Computed values

At the hybrid DFT (HSE06) level, a carbon-for-aluminum substitution next to a lanthanum-for-aluminum substitution in corundum (Al2O3) (charge 0, spin 1/2, about C1 symmetry, nucleus: Al with 6 O at 1.83 to 1.98 Å, 2.67 Å from the atom with the most spin) (remark: the isotropic part lacks core polarization) shows a principal ²⁷Al hyperfine value (smallest in size) of 24.9 MHz, a principal ²⁷Al hyperfine value (middle in size) of 25.4 MHz and a principal ²⁷Al hyperfine value (largest in size) of 31.8 MHz.
At the hybrid DFT (HSE06) level, Au on Al's site in wurtzite AlN [P63mc] (charge -1, spin 1/2, about C3v symmetry, nucleus: Al with 4 N at 1.89 to 1.91 Å, 4.96 Å from the atom with the most spin) (remark: the isotropic part lacks core polarization) shows a principal ²⁷Al hyperfine value (smallest in size) of 10.0 MHz, a principal ²⁷Al hyperfine value (middle in size) of 10.0 MHz and a principal ²⁷Al hyperfine value (largest in size) of 14.5 MHz.